Simulation summary

| formula | symmetry | case | functional | remark | result |
|---|---|---|---|---|---|
| LiFePb2O6 | - | (010) film, about 8 Å thick (on the ordered crystal's own axes), with Sn for the outermost Pb | DFT-HSE06 | - | electron affinity χ 5.38 eV |
| orthorhombic Ta<sub>2</sub>NbMo<sub>9</sub> | Immm, #71 | - | DFT (LDA) | doubtful: it includes the strain energy of another functional's geometry | mixing energy relative to NbMo<sub>3</sub> and TaMo<sub>3</sub> in the Fm-3m structure -0.258 meV per atom |
| tetragonal In<sub>3</sub>Al<sub>2</sub>Sb<sub>5</sub> (100) surface | I-4m2, #119 | 6.8 Å thick | r²SCAN+D3(BJ) | - | ionization energy 4.81 eV |
| NbRh | - | (001)-oriented film, ~11 Å thick, outermost Nb replaced by Ta | DFT-PBEsol | - | theoretical band gap E<sub>g</sub> 0.00 eV |
| monoclinic Co<sub>3</sub>AlSi<sub>5</sub> | C2/c, #15 | - | r²SCAN+rVV10 | doubtful: it includes the strain energy of another functional's geometry | E<sub>form</sub> -0.40 eV per atom |
| fluorite ceria | - | potassium substituting for cerium, substituted fraction x = 1/8 | DFT (LDA) | - | total magnetic moment per cell 3 μ_B; maximum site-projected spin moment 0.177 μ_B |
| RhPdO<sub>2</sub> delafossite | - | neutral oxygen vacancy defect, periodic cell with 28 atoms | DFT-HSE06 | - | DOS within ~0.4 eV of E<sub>F</sub> 0.112 states/eV per atom |
| monoclinic Nb<sub>5</sub>In<sub>2</sub> (100) surface | C2/m, #12 | 5.0 Å thick | DFT-HSE06 | - | theoretical band gap E<sub>g</sub> 0.00 eV |